InAlAsSb (P3m1); evGW@r2SCAN; calculated band gap: 0.7 eV
Pt2Si3 (P63/mmc), (10-10) surface, 10.1 Å film; DFT (LDA); calculated band gap: 0.0 eV
CsTlF2 (C2/m), (010) surface, 8.3 Å film; DFT (r2SCAN); calculated band gap: 4.3 eV
Ru (R-3m), (0001) surface, 17.1 Å film; HISS; calculated band gap: 0.0 eV [measured: bulk Ru (phase not stated): band gap = 0 eV (a metal, no gap)]